Computed values

reconstructed bare monoclinic HfO2(001) with O then replaced by S at 8.5 per nm², recoil ejection of HfS from the surface, kick along the outward surface normal applied to HfS as a unit, bridging ligands included, 2 Hf-O, 3 Hf-S and 1 S-Hf surface bonds, Hf 1.38 Å beneath the topmost atom, 1.06 nm² supercell, T = 0 K; r2SCAN molecular dynamics (remark: not checked against measurements); residual outward E_trans of escaped HfS2 (est., E_recoil = 15.58 eV) 0.56 eV; residual outward E_trans of escaped HfS2 (est., E_recoil = 20.9 eV) 5.93 eV